Fe7Ni2Al (P4/mmm); DFT (r2SCAN); K0 179 GPa
Rh2NbGa (I4/mmm); DFT-PBEsol; net magnetization 0.00 μB per atom
VTlH (Pmm2); DFT (r2SCAN); largest site-resolved magnetic moment 1.50 μB; Js 0.00 T; magnitude of the spin polarization at the Fermi level 2 %
GeBPO5 (C2/c); r2SCAN+rVV10; net magnetization 0.00 μB per atom
In2RuO5 (Pnma); DFT (r2SCAN); average volume per atom 12.0 Å^3/atom
Rb3OI (Pm-3m); DFT (r2SCAN); G 12 GPa; elastic modulus 30 GPa
Sr6Sn2NF(331) (Fm-3m); r2SCAN+rVV10; γ_surf 0.88 J/m^2
Ba2TeF2 (I4/mmm); the RPA on the volume (on r2SCAN's orbitals); RPA equilibrium volume 26.56 Å^3/atom